Compound & Symmetry & Case & Theory & Result \\
\hline
Mn$_{5}$Co$_{6}$Si & Immm, No. 71 & under biaxial strain of +1.5% in the (001) plane & r2SCAN & density of states within about 0.4 eV of the Fermi level 0.578 states/eV per atom; spin polarisation near the Fermi level 71.14 %; largest spin moment on one atom 3.130 μB \\
NbIrSi & Pnma, No. 62 & with the lattice vectors of ZrIrSi & HSE06 & density of states within about 0.4 eV of the Fermi level 0.235 states/eV per atom \\
CrAu$_{3}$ & Pm$\bar{3}$m, No. 221 & collinear up-up-down state & HSE06 & density of states within about 0.4 eV of the Fermi level 0.252 states/eV per atom; spin polarisation near the Fermi level 1.67 %; largest spin moment on one atom 4.017 μB; energy relative to the parallel start 51.11 meV per Cr atom \\
HfZr$_{7}$C$_{4}$As & R3m, No. 160 & - & LDA & density of states within about 0.4 eV of the Fermi level 0.442 states/eV per atom \\